Simulation summary

HSE06 hybrid DFT run on In₂Se₂S (I4₁md, No. 109), V(In) center (remark: further charges may be stable) finished: (−/+) charge transition level above the VBM = 1.28 eV, (−/+) charge transition level below the CBM = 1.07 eV, (3−/−) charge transition level above the VBM = 1.90 eV, (3−/−) charge transition level below the CBM = 0.45 eV
HSE06 hybrid DFT run on CsAgO (I4/mmm), C on O's site finished: (+/2+) charge transition level above the VBM = 0.50 eV, (+/2+) charge transition level below the CBM = 2.25 eV, (0/+) charge transition level above the VBM = 1.86 eV, (0/+) charge transition level below the CBM = 0.89 eV, (−/0) charge transition level above the VBM = 2.51 eV, (−/0) charge transition level below the CBM = 0.23 eV
HSE06 hybrid DFT run on Hg₂ZnS₃ (Cmc2₁, No. 36), Hᵢ center finished: (0/+) charge transition level above the VBM = 1.26 eV, (0/+) charge transition level below the CBM = 0.00 eV
r2SCAN+rVV10 with HSE06 band edges run on CaAgSbTe₃ (P2₁/m, No. 11), La(Ca) center (remark: further charges may be stable) finished: (−/+) charge transition level above the VBM = 1.19 eV, (−/+) charge transition level below the CBM = 0.03 eV
r2SCAN+rVV10 with HSE06 band edges run on Sr5SeS4 (C2/m), interstitial Sr (remark: further charges may be stable) finished: (0/2+) charge transition level above the VBM = 3.04 eV, (0/2+) charge transition level below the CBM = 0.25 eV
r2SCAN with HSE06 band edges run on ThOSe (P4/nmm, No. 129), Sm(Th) center (remark: 4f levels left out) finished: (−/0) charge transition level above the VBM = 0.01 eV, (−/0) charge transition level below the CBM = 1.60 eV
DD-RSH-CAM run on BaSn₂O₃ (C2/c, No. 15), V(O) center, Wyck. 4e, frac. coords [0, 0.63, 0.25] (remark: further charges may be stable) finished: (+/2+) charge transition level above the VBM = 0.60 eV, (+/2+) charge transition level below the CBM = 1.51 eV, (0/+) charge transition level above the VBM = 0.84 eV, (0/+) charge transition level below the CBM = 1.28 eV
HSE06 hybrid DFT run on ordered Hf₀.₅Zr₀.₅O₂ (Pc, No. 7), (Si(Hf)–Al(Hf)) defect complex, ordered alloy (remark: some electrons of Al_Hf–Si_Hf(-3) may be the host's own) finished: (3−/−) charge transition level above the VBM = 5.08 eV, (3−/−) charge transition level below the CBM = 0.51 eV
r2SCAN with HSE06 band edges run on ordered Hf₀.₇₅Zr₀.₂₅O₂ (P1, No. 1), V(Hf) center, Wyck. 1a, frac. coords. 0 0.5 0.44 finished: (4−/2−) charge transition level above the VBM = 1.75 eV, (4−/2−) charge transition level below the CBM = 4.03 eV
HSE06 hybrid DFT run on ordered ZnTe₀.₂Se₀.₈ (I-4m2, No. 119), F(Se) center, 4f site at (0, 0.5, 0.05) finished: (−/+) charge transition level above the VBM = 1.75 eV, (−/+) charge transition level below the CBM = 0.32 eV
HSE06 hybrid DFT run on rutile GeO₂, (V(Ge)–Si(Ge)) defect complex (remark: Si_Ge–v_Ge can rearrange into a lower defect) finished: (3−/2−) charge transition level above the VBM = 1.71 eV, (3−/2−) charge transition level below the CBM = 2.03 eV
DD-RSH-CAM run on Ba₂InGaO₅ (Imma, No. 74), Sn(In) center finished: (0/+) charge transition level above the VBM = 4.11 eV, (0/+) charge transition level below the CBM = 0.01 eV